Relaxed structures from a DFT study of Be on Si's site next to Ga on Si's site in SiC (P63mc)

They can include metastable forms and reference structures, such as a clean host or a free molecule. Learned potentials proposed many of the starting structures, and made any amorphous part.

A periodic cell (BeC200GaSi198, net moment 1 μB), relaxed in HSEsol:
400
Lattice="15.3109 0 0 -7.6554 13.2596 0 0 0 20.0429" pbc="T T T"
Si 9.185 0 -0.001
Si 13.775 2.649 -0.002
Si 7.65 2.656 -0.001
Si 10.714 2.651 0
Si 9.182 5.304 0
Si 12.248 5.303 -0.001
Si -4.594 7.956 0
Si -1.531 7.956 -0.001
Si -3.062 10.611 0
Si 3.062 10.602 0
Si 4.59 13.257 0
C 4.558 2.621 1.838
C 3.081 5.11 1.797
C 1.454 7.967 1.834
C 4.684 8.001 1.838
C 3.059 0.003 1.877
C 6.111 0.019 1.878
C 9.185 0.001 1.88
C 1.505 2.624 1.871
C 10.713 2.65 1.88
C 13.77 2.647 1.879
C 7.655 2.657 1.88
C -3.063 5.303 1.879
C 0 5.296 1.877
C 6.193 5.347 1.853
C 9.192 5.306 1.88
C -4.59 7.957 1.88
C -1.545 7.954 1.879
C 7.682 7.959 1.876
C -6.12 10.61 1.877
C -3.062 10.613 1.88
C -0.008 10.612 1.876
C 3.065 10.601 1.88
C 6.134 10.62 1.878
C 4.589 13.257 1.88
C 7.65 13.256 1.878
Si -0.019 1.757 2.509
Si 3.038 1.785 2.519
Si 6.122 1.814 2.526
Si 9.185 1.767 2.51
Si 12.241 1.763 2.508
Si -1.532 4.411 2.51
Si 1.533 4.386 2.513
Si 7.65 4.415 2.524
Si 10.719 4.413 2.512
Si -3.066 7.07 2.509
Si -0.008 7.066 2.506
Ga 3.116 7.059 2.541
Si 6.125 7.09 2.521
Si 9.194 7.071 2.512
Si -4.592 9.725 2.508
Si -1.534 9.721 2.508
Si 1.539 9.713 2.51
Si 4.609 9.724 2.504
Si 7.655 9.73 2.51
Si -6.132 12.379 2.511
Si -3.067 12.383 2.511
Si 0.002 12.387 2.513
Si 3.061 12.37 2.508
Si 6.121 12.376 2.508
Be 4.557 4.535 2.656
C -0.003 1.766 4.393
C 3.061 1.773 4.395
C 6.124 1.775 4.396
C 9.185 1.768 4.394
C 12.246 1.766 4.393
C -1.53 4.417 4.393
C 1.536 4.417 4.392
C 4.608 4.429 4.405
C 7.66 4.421 4.4
C 10.719 4.419 4.394
C -3.061 7.071 4.393
C 0.002 7.069 4.392
C 6.129 7.078 4.4
C 9.19 7.073 4.395
C -4.592 9.725 4.392
C -1.531 9.723 4.392
C 1.533 9.716 4.392
C 4.596 9.72 4.393
C 7.658 9.726 4.393
C -6.124 12.378 4.393
C -3.063 12.379 4.393
C -0.001 12.376 4.393
C 3.06 12.373 4.392
C 6.123 12.375 4.393
C 3.071 7.064 4.498
Si 3.063 0.005 5.013
Si 6.122 0.004 5.012
Si 9.187 -0.001 5.013
Si 15.309 -0.001 5.014
Si 1.53 2.654 5.016
Si 4.593 2.681 5.006
Si 7.656 2.656 5.019
Si 10.717 2.651 5.014
Si 13.778 2.65 5.014
Si -3.06 5.304 5.013
Si 0.005 5.303 5.011
Si 3.08 5.296 5.026
Si 6.114 5.302 5.012
Si 9.188 5.306 5.016
Si 1.537 7.944 5.028
Si -4.591 7.957 5.014
Si -1.528 7.954 5.012
Si 4.594 7.951 5.036
Si 7.657 7.957 5.016
Si -6.123 10.609 5.013
Si -3.061 10.609 5.012
Si 0.002 10.603 5.011
Si 3.065 10.601 5.011
Si 6.123 10.605 5.014
Si 4.592 13.257 5.012
C 0 0 6.892
C 3.063 0.001 6.891
C 6.125 0.001 6.89
C 9.187 -0.001 6.892
C 12.248 -0.001 6.891
C 4.594 2.649 6.894
C -1.532 2.651 6.892
C 1.53 2.65 6.894
C 7.656 2.652 6.895
C 10.718 2.652 6.892
C -3.061 5.304 6.892
C 0.001 5.303 6.891
C 3.062 5.293 6.912
C 6.132 5.308 6.899
C 9.19 5.305 6.894
C -4.591 7.957 6.892
C -1.53 7.956 6.892
C 1.525 7.958 6.907
C 4.604 7.961 6.913
C 7.66 7.958 6.895
C -6.122 10.609 6.892
C -3.061 10.609 6.891
C 0.001 10.607 6.89
C 3.063 10.606 6.891
C 6.126 10.608 6.893
Si 1.531 0.884 7.519
Si 4.594 0.886 7.518
Si 7.656 0.884 7.518
Si 10.718 0.883 7.518
Si 13.779 0.883 7.518
Si 0 3.536 7.518
Si 3.064 3.532 7.526
Si 6.123 3.539 7.518
Si 9.187 3.537 7.519
Si 12.249 3.536 7.518
Si -1.529 6.188 7.518
Si 1.533 6.186 7.523
Si 4.595 6.186 7.523
Si 7.658 6.19 7.522
Si 10.72 6.189 7.519
Si -3.06 8.84 7.518
Si -0.001 8.84 7.524
Si 3.064 8.838 7.523
Si 6.13 8.841 7.528
Si 9.189 8.841 7.519
Si -4.592 11.493 7.517
Si -1.53 11.493 7.517
Si 1.532 11.49 7.517
Si 4.594 11.49 7.518
Si 7.656 11.492 7.518
C 1.531 0.883 9.403
C 4.594 0.883 9.403
C 7.656 0.884 9.403
C 10.718 0.884 9.403
C 13.779 0.884 9.403
C 0 3.535 9.404
C 3.062 3.531 9.41
C 6.125 3.536 9.404
C 9.187 3.537 9.404
C 12.249 3.536 9.403
C -1.531 6.188 9.403
C 1.53 6.187 9.408
C 4.594 6.187 9.409
C 7.658 6.19 9.407
C 10.719 6.189 9.404
C -3.061 8.84 9.403
C -0.002 8.842 9.408
C 3.062 8.84 9.408
C 6.129 8.842 9.411
C 9.189 8.841 9.404
C -4.592 11.492 9.402
C -1.53 11.492 9.402
C 1.531 11.491 9.403
C 4.594 11.491 9.403
C 7.656 11.492 9.403
Si 0 0 10.021
Si 3.063 0 10.021
Si 6.124 0 10.021
Si 9.187 0 10.021
Si 12.248 -0.001 10.021
Si -1.531 2.652 10.021
Si 1.531 2.651 10.023
Si 4.594 2.651 10.022
Si 7.655 2.652 10.021
Si 10.718 2.652 10.021
Si -3.061 5.304 10.021
Si 0 5.304 10.022
Si 3.062 5.302 10.022
Si 6.126 5.304 10.022
Si 9.188 5.305 10.022
Si -4.592 7.956 10.022
Si -1.531 7.956 10.023
Si 1.53 7.956 10.023
Si 4.595 7.956 10.023
Si 7.658 7.957 10.025
Si -6.123 10.608 10.021
Si -3.061 10.608 10.021
Si 0 10.608 10.023
Si 3.062 10.607 10.022
Si 6.126 10.608 10.024
C -0.001 0 11.9
C 3.062 0 11.9
C 6.125 0 11.9
C 9.186 0 11.901
C 12.248 0 11.901
C 1.529 2.651 11.901
C 4.594 2.651 11.902
C 7.656 2.652 11.9
C 10.717 2.652 11.901
C 13.778 2.652 11.9
C -3.062 5.304 11.901
C -0.001 5.303 11.901
C 3.062 5.304 11.901
C 6.126 5.304 11.901
C 9.188 5.304 11.902
C -4.593 7.956 11.901
C -1.532 7.956 11.902
C 1.53 7.956 11.902
C 4.594 7.957 11.902
C 7.657 7.956 11.903
C -6.124 10.608 11.901
C -3.062 10.608 11.9
C 0 10.609 11.902
C 3.062 10.609 11.902
C 6.124 10.609 11.902
Si -0.002 1.767 12.525
Si 3.062 1.768 12.525
Si 6.125 1.768 12.525
Si 9.186 1.768 12.527
Si 12.248 1.768 12.527
Si -1.532 4.419 12.526
Si 1.53 4.42 12.525
Si 4.594 4.42 12.525
Si 7.656 4.42 12.526
Si 10.718 4.42 12.527
Si -3.063 7.071 12.527
Si 0 7.072 12.527
Si 3.062 7.072 12.525
Si 6.125 7.072 12.526
Si 9.188 7.072 12.527
Si -4.593 9.724 12.526
Si -1.531 9.724 12.527
Si 1.531 9.724 12.527
Si 4.593 9.724 12.527
Si 7.656 9.725 12.527
Si -6.125 12.376 12.526
Si -3.062 12.376 12.526
Si 0 12.376 12.526
Si 3.062 12.376 12.527
Si 6.123 12.376 12.527
C -0.004 1.767 14.409
C 3.061 1.768 14.409
C 6.125 1.768 14.41
C 9.186 1.768 14.412
C 12.247 1.768 14.412
C -1.533 4.419 14.412
C 1.529 4.42 14.409
C 4.593 4.42 14.409
C 7.656 4.42 14.411
C 10.717 4.419 14.413
C -3.063 7.071 14.412
C -0.001 7.072 14.411
C 3.062 7.073 14.409
C 6.124 7.073 14.411
C 9.187 7.071 14.412
C -4.593 9.724 14.412
C -1.532 9.724 14.412
C 1.53 9.725 14.412
C 4.593 9.725 14.411
C 7.655 9.725 14.412
C -6.126 12.376 14.411
C -3.063 12.376 14.412
C 0 12.377 14.411
C 3.061 12.376 14.413
C 6.123 12.377 14.411
Si 3.061 0 15.027
Si 6.124 0.001 15.029
Si 9.186 0 15.031
Si 12.247 0 15.031
Si 15.309 0 15.029
Si 1.527 2.651 15.023
Si 4.594 2.652 15.023
Si 7.655 2.652 15.029
Si 10.716 2.652 15.031
Si 13.777 2.651 15.03
Si -3.063 5.304 15.031
Si -0.002 5.303 15.027
Si 3.061 5.305 15.024
Si 6.124 5.305 15.027
Si 9.186 5.304 15.03
Si -4.593 7.956 15.03
Si -1.533 7.955 15.028
Si 1.531 7.956 15.028
Si 4.593 7.957 15.028
Si 7.656 7.956 15.027
Si -6.125 10.608 15.03
Si -3.063 10.608 15.03
Si -0.001 10.609 15.029
Si 3.061 10.608 15.031
Si 6.123 10.609 15.028
C 3.06 0 16.907
C 6.124 0.001 16.909
C 9.185 0 16.912
C 12.246 0 16.911
C 15.308 0 16.908
C 1.523 2.649 16.899
C 4.594 2.652 16.9
C 7.654 2.653 16.909
C 10.715 2.652 16.912
C 13.776 2.651 16.91
C -0.003 5.302 16.906
C 3.061 5.304 16.902
C 6.124 5.305 16.905
C 9.186 5.304 16.91
C 12.247 5.304 16.911
C -4.593 7.956 16.91
C -1.534 7.955 16.907
C 1.53 7.957 16.907
C 4.594 7.958 16.906
C 7.658 7.956 16.905
C -6.125 10.608 16.91
C -3.063 10.609 16.91
C -0.002 10.61 16.908
C 3.061 10.608 16.91
C 6.124 10.61 16.906
Si 1.528 0.883 17.531
Si 4.591 0.886 17.529
Si 7.655 0.885 17.536
Si 10.716 0.884 17.538
Si 13.777 0.883 17.536
Si -0.004 3.535 17.532
Si 3.055 3.531 17.512
Si 6.123 3.538 17.53
Si 9.185 3.536 17.537
Si 12.246 3.536 17.537
Si -1.532 6.188 17.535
Si 1.528 6.187 17.528
Si 4.593 6.19 17.53
Si 7.655 6.189 17.531
Si 10.716 6.188 17.537
Si -3.063 8.84 17.536
Si -0.004 8.841 17.529
Si 3.062 8.839 17.536
Si 6.128 8.843 17.529
Si 9.187 8.84 17.535
Si -4.594 11.493 17.535
Si -1.532 11.494 17.535
Si 1.531 11.491 17.537
Si 4.592 11.491 17.537
Si 7.654 11.492 17.535
C 1.526 0.88 19.417
C 4.59 0.886 19.416
C 7.654 0.888 19.424
C 10.715 0.884 19.424
C 13.776 0.882 19.423
C -0.005 3.533 19.419
C 3.05 3.518 19.384
C 6.121 3.539 19.416
C 9.183 3.537 19.424
C 12.245 3.535 19.423
C -1.532 6.187 19.422
C 1.527 6.184 19.411
C 4.591 6.19 19.411
C 7.657 6.191 19.417
C 10.716 6.188 19.424
C -3.063 8.842 19.422
C -0.009 8.844 19.408
C 3.064 8.837 19.421
C 6.135 8.845 19.404
C 9.189 8.841 19.421
C -4.593 11.494 19.422
C -1.533 11.497 19.423
C 1.531 11.492 19.423
C 4.593 11.49 19.423
C 7.656 11.493 19.42
Si 3.059 0.005 20.039
Si 6.121 0.01 20.039
Si 1.524 2.647 20.033
Si 4.581 2.673 20.023
Si 0.002 5.3 20.04
Si 3.067 5.285 20.009
Si 6.11 5.304 20.04
Si 1.526 7.953 20.029
Si 4.608 7.961 20.037
Si 7.655 7.957 20.038
Si -6.125 10.61 20.04
Si 0 10.608 20.038
Si 6.126 10.607 20.04
Si 7.651 13.257 20.04

A periodic cell (BeC200GaSi198, charge -1), relaxed in HSEsol:
400
Lattice="15.3109 0 0 -7.6554 13.2596 0 0 0 20.0429" pbc="T T T"
Si 3.06 0.005 -0.001
Si 6.122 0.01 -0.002
Si 9.184 0 0.001
Si 13.775 2.65 0.001
Si 7.648 2.659 0.003
Si 10.713 2.653 0.002
Si -3.062 5.305 0.002
Si 0.004 5.301 0.003
Si 6.117 5.309 0.041
Si 9.182 5.309 0.006
Si -4.591 7.958 0.001
Si -1.529 7.957 0.001
Si 4.61 7.954 0.002
Si 7.66 7.955 0.002
Si -6.123 10.608 -0.001
Si -3.061 10.611 0
Si 3.063 10.599 0.003
Si 6.127 10.602 -0.001
Si 4.59 13.256 0.001
Si 7.652 13.256 0
C 4.547 2.583 1.827
C 3.068 5.09 1.81
C 1.462 7.962 1.84
C 4.693 7.991 1.841
C 3.056 0.002 1.878
C 6.112 0.022 1.878
C 9.185 0.003 1.88
C 1.496 2.621 1.873
C 13.767 2.647 1.88
C 7.654 2.666 1.88
C 10.712 2.652 1.88
C -3.061 5.303 1.881
C -0.005 5.294 1.881
C 6.14 5.316 1.884
C 9.196 5.306 1.882
C -4.585 7.96 1.88
C -1.542 7.954 1.88
C 7.686 7.966 1.879
C -6.118 10.613 1.878
C -3.06 10.616 1.88
C -0.005 10.614 1.878
C 3.066 10.598 1.881
C 6.135 10.617 1.878
C 4.588 13.256 1.88
C 7.647 13.253 1.879
Si -0.022 1.755 2.508
Si 3.028 1.783 2.519
Si 6.123 1.82 2.523
Si 9.179 1.775 2.507
Si 12.238 1.764 2.507
Si -1.534 4.416 2.508
Si 1.528 4.388 2.511
Si 7.633 4.448 2.506
Si 10.715 4.422 2.507
Ga 3.123 7.045 2.537
Si -3.063 7.072 2.506
Si -0.005 7.067 2.504
Si 6.149 7.065 2.499
Si 9.196 7.074 2.504
Si -4.59 9.727 2.506
Si -1.532 9.722 2.506
Si 1.537 9.706 2.506
Si 4.612 9.711 2.501
Si 7.661 9.724 2.505
Si -6.131 12.377 2.508
Si -3.067 12.386 2.508
Si -0.001 12.387 2.51
Si 3.059 12.367 2.507
Si 6.121 12.372 2.507
Be 4.645 4.638 2.618
C -0.006 1.765 4.394
C 3.057 1.773 4.395
C 6.12 1.778 4.395
C 9.183 1.769 4.393
C 12.244 1.765 4.393
C -1.533 4.418 4.394
C 1.529 4.416 4.395
C 4.598 4.431 4.407
C 7.659 4.425 4.395
C 10.718 4.42 4.393
C -3.061 7.072 4.393
C 0.001 7.069 4.393
C 6.132 7.076 4.394
C 9.191 7.074 4.393
C -4.591 9.726 4.392
C -1.531 9.724 4.392
C 1.532 9.715 4.392
C 4.596 9.717 4.392
C 7.659 9.726 4.392
C -6.125 12.378 4.393
C -3.064 12.38 4.392
C -0.003 12.377 4.392
C 3.059 12.372 4.392
C 6.122 12.373 4.393
C 3.069 7.062 4.502
Si 3.061 0.008 5.011
Si 6.121 0.01 5.008
Si 9.185 0.001 5.01
Si 1.527 2.656 5.013
Si 4.588 2.694 4.996
Si 7.653 2.664 5.01
Si 10.714 2.653 5.01
Si 13.776 2.651 5.011
Si -3.062 5.303 5.01
Si 0.005 5.302 5.009
Si 3.083 5.289 5.021
Si 6.106 5.298 5
Si 9.183 5.305 5.009
Si 1.54 7.941 5.025
Si 4.597 7.943 5.027
Si -4.592 7.956 5.01
Si -1.527 7.954 5.009
Si 7.653 7.953 5.009
Si -6.124 10.608 5.01
Si -3.061 10.61 5.009
Si 0.003 10.604 5.007
Si 3.065 10.598 5.007
Si 6.123 10.601 5.009
Si 4.59 13.256 5.01
Si 7.652 13.258 5.012
C 3.061 0.001 6.891
C 6.124 0.002 6.889
C 9.186 0 6.89
C 15.309 -0.001 6.892
C 1.528 2.65 6.895
C 4.591 2.649 6.891
C 7.655 2.654 6.891
C 10.716 2.652 6.891
C 13.778 2.651 6.892
C -3.062 5.304 6.891
C -0.001 5.303 6.893
C 3.057 5.293 6.914
C 6.131 5.309 6.897
C 9.188 5.306 6.892
C -4.591 7.958 6.891
C -1.531 7.957 6.892
C 1.523 7.958 6.908
C 4.604 7.959 6.911
C 7.66 7.958 6.894
C -6.123 10.609 6.891
C -3.061 10.609 6.89
C 0 10.608 6.89
C 3.062 10.605 6.89
C 6.126 10.607 6.892
C 4.592 13.258 6.891
Si 1.53 0.884 7.516
Si 4.593 0.889 7.514
Si 7.654 0.887 7.514
Si 10.716 0.884 7.515
Si 13.778 0.883 7.516
Si 0 3.536 7.517
Si 3.063 3.533 7.523
Si 6.12 3.541 7.512
Si 9.184 3.538 7.515
Si 12.247 3.536 7.516
Si -1.53 6.188 7.516
Si 1.533 6.185 7.521
Si 4.593 6.183 7.518
Si 7.654 6.189 7.517
Si 10.717 6.189 7.516
Si -3.061 8.841 7.515
Si -0.001 8.84 7.522
Si 3.064 8.835 7.519
Si 6.128 8.839 7.524
Si 9.187 8.84 7.516
Si -4.593 11.493 7.515
Si -1.53 11.494 7.514
Si 1.532 11.49 7.514
Si 4.593 11.489 7.515
Si 7.655 11.491 7.516
C 1.53 0.883 9.403
C 4.593 0.883 9.403
C 7.655 0.884 9.401
C 10.717 0.884 9.402
C 13.779 0.884 9.402
C -0.001 3.536 9.404
C 3.061 3.531 9.41
C 6.124 3.536 9.403
C 9.186 3.537 9.402
C 12.248 3.536 9.402
C -1.532 6.189 9.403
C 1.528 6.188 9.409
C 4.593 6.187 9.408
C 7.658 6.19 9.406
C 10.718 6.189 9.403
C -3.062 8.841 9.402
C -0.003 8.842 9.408
C 3.062 8.84 9.407
C 6.128 8.841 9.41
C 9.188 8.841 9.403
C -4.593 11.492 9.402
C -1.531 11.493 9.401
C 1.531 11.492 9.402
C 4.593 11.491 9.403
C 7.656 11.492 9.403
Si 0 -0.001 10.02
Si 3.063 0 10.019
Si 6.124 0.001 10.019
Si 9.186 0 10.019
Si 12.248 -0.001 10.02
Si -1.532 2.652 10.02
Si 1.53 2.651 10.022
Si 4.593 2.651 10.021
Si 7.654 2.653 10.019
Si 10.716 2.652 10.02
Si -3.062 5.305 10.02
Si -0.001 5.304 10.022
Si 3.062 5.303 10.02
Si 6.125 5.304 10.02
Si 9.187 5.305 10.02
Si -4.593 7.957 10.02
Si -1.532 7.956 10.022
Si 1.53 7.956 10.022
Si 4.594 7.955 10.021
Si 7.658 7.956 10.023
Si -6.124 10.608 10.02
Si -3.062 10.609 10.019
Si -0.001 10.609 10.021
Si 3.062 10.607 10.021
Si 6.125 10.608 10.022
C -0.001 0 11.9
C 3.062 0 11.9
C 6.125 0 11.9
C 9.186 0 11.9
C 12.248 0 11.9
C 1.529 2.651 11.902
C 4.594 2.651 11.901
C 7.656 2.652 11.9
C 10.717 2.652 11.9
C 13.778 2.652 11.9
C -3.063 5.304 11.901
C -0.002 5.303 11.902
C 3.062 5.304 11.901
C 6.126 5.304 11.901
C 9.187 5.304 11.901
C -4.593 7.956 11.9
C -1.532 7.956 11.902
C 1.53 7.956 11.902
C 4.594 7.956 11.902
C 7.657 7.956 11.903
C -6.124 10.608 11.9
C -3.062 10.608 11.9
C 0 10.609 11.901
C 3.062 10.608 11.901
C 6.124 10.609 11.902
Si -0.002 1.767 12.525
Si 3.062 1.768 12.525
Si 6.125 1.768 12.525
Si 9.186 1.768 12.527
Si 12.247 1.768 12.527
Si -1.532 4.419 12.527
Si 1.531 4.42 12.526
Si 4.594 4.42 12.525
Si 7.656 4.42 12.527
Si 10.717 4.42 12.527
Si -3.063 7.071 12.527
Si 0 7.072 12.527
Si 3.062 7.072 12.526
Si 6.125 7.072 12.527
Si 9.187 7.072 12.527
Si -4.593 9.724 12.526
Si -1.531 9.724 12.527
Si 1.531 9.724 12.528
Si 4.593 9.723 12.527
Si 7.656 9.724 12.527
Si -6.125 12.376 12.526
Si -3.062 12.376 12.526
Si 0 12.376 12.526
Si 3.061 12.376 12.527
Si 6.123 12.376 12.527
C -0.004 1.767 14.409
C 3.061 1.768 14.409
C 6.126 1.768 14.409
C 9.186 1.768 14.412
C 12.247 1.767 14.412
C -1.532 4.419 14.412
C 1.53 4.42 14.41
C 4.594 4.421 14.409
C 7.656 4.42 14.411
C 10.718 4.419 14.413
C -3.063 7.071 14.412
C 0 7.071 14.412
C 3.062 7.073 14.41
C 6.125 7.072 14.411
C 9.188 7.071 14.411
C -4.593 9.724 14.412
C -1.531 9.724 14.412
C 1.531 9.724 14.412
C 4.593 9.724 14.412
C 7.656 9.725 14.411
C -6.125 12.376 14.411
C -3.062 12.376 14.411
C 0 12.376 14.411
C 3.061 12.375 14.413
C 6.123 12.376 14.411
Si 3.061 0.001 15.029
Si 6.125 0.001 15.03
Si 9.186 0 15.033
Si 12.247 0 15.032
Si 15.309 0 15.03
Si 1.527 2.651 15.025
Si 4.595 2.653 15.026
Si 7.655 2.653 15.032
Si 10.716 2.652 15.033
Si 13.778 2.651 15.031
Si -3.063 5.303 15.033
Si -0.001 5.303 15.03
Si 3.063 5.305 15.028
Si 6.125 5.305 15.031
Si 9.187 5.304 15.033
Si -4.593 7.956 15.032
Si -1.532 7.955 15.031
Si 1.532 7.955 15.032
Si 4.594 7.955 15.032
Si 7.657 7.955 15.03
Si -6.125 10.608 15.031
Si -3.062 10.608 15.031
Si 0 10.609 15.031
Si 3.062 10.607 15.033
Si 6.124 10.608 15.03
C 3.061 0 16.907
C 6.125 0.001 16.909
C 9.185 0 16.912
C 12.247 -0.001 16.911
C 15.308 -0.001 16.908
C 1.524 2.648 16.899
C 4.595 2.652 16.901
C 7.655 2.653 16.91
C 10.716 2.652 16.912
C 13.777 2.651 16.91
C -3.062 5.304 16.911
C -0.002 5.302 16.908
C 3.063 5.303 16.903
C 6.126 5.306 16.906
C 9.187 5.304 16.91
C -4.592 7.956 16.91
C -1.532 7.955 16.907
C 1.531 7.955 16.909
C 4.595 7.955 16.908
C 7.659 7.956 16.905
C -6.124 10.609 16.909
C -3.062 10.609 16.91
C 0 10.61 16.908
C 3.062 10.606 16.911
C 6.124 10.609 16.906
Si 1.528 0.883 17.534
Si 4.592 0.886 17.53
Si 7.655 0.887 17.539
Si 10.716 0.884 17.54
Si 13.778 0.883 17.538
Si -0.003 3.535 17.536
Si 3.056 3.53 17.515
Si 6.124 3.542 17.539
Si 9.185 3.538 17.541
Si 12.247 3.536 17.539
Si -1.531 6.188 17.539
Si 1.531 6.185 17.535
Si 4.596 6.187 17.542
Si 7.655 6.189 17.543
Si 10.717 6.188 17.54
Si -3.061 8.84 17.538
Si -0.002 8.84 17.533
Si 3.065 8.837 17.542
Si 6.13 8.84 17.534
Si 9.187 8.84 17.538
Si -4.593 11.493 17.537
Si -1.531 11.494 17.538
Si 1.532 11.491 17.54
Si 4.593 11.489 17.539
Si 7.655 11.491 17.537
C 1.526 0.879 19.418
C 4.591 0.884 19.415
C 7.655 0.888 19.424
C 10.716 0.884 19.424
C 13.776 0.882 19.423
C -0.005 3.533 19.42
C 3.049 3.516 19.383
C 6.121 3.543 19.42
C 9.183 3.538 19.424
C 12.245 3.536 19.424
C -1.53 6.187 19.423
C 1.531 6.181 19.416
C 4.593 6.184 19.419
C 7.655 6.189 19.42
C 10.719 6.189 19.424
C -3.06 8.843 19.422
C -0.005 8.843 19.41
C 3.065 8.835 19.423
C 6.136 8.843 19.406
C 9.192 8.842 19.42
C -4.592 11.495 19.422
C -1.531 11.498 19.424
C 1.532 11.491 19.424
C 4.593 11.489 19.424
C 7.656 11.492 19.42
Si 1.524 2.646 20.037
Si 4.582 2.674 20.016
Si 3.071 5.277 20.025
Si 1.529 7.95 20.038
Si 0.001 10.607 20.04
